Crystal, Case, Method, Remark, Desorption energy of the etch product [eV]
fluorinated (-111) surface of monoclinic ZrO2 with 18.0 F atoms per nm², "reaction Zr(CO)* + 4 F* → Zr vacancy + ZrF4(CO)(g) at a top Zr atom (originally bonded to already come out onto the surface, 6.4 Å from its site, and has 6 F), in a rebuilt form of the surface, 1.33 nm² cell", ωB97M-V//r2SCAN+rVV10, "not checked against measurements; a state may be metastable; the surface has many rebuilt forms, and lower ones may exist; the surface is metastable, as it has a lower form", 2.81
F-covered amorphous Al2O3 (7.2 F atoms/nm²), "reaction AlH2* + F* → Al vacancy + AlH2F(g) at a top Al atom (originally bonded to 2 O and 2 F), 1.11 nm² cell", RPBE//r2SCAN+rVV10, "not checked against measurements; a state may be metastable; one patch of a glass that a learned potential made; the surface is metastable, as it has a lower form", 1.48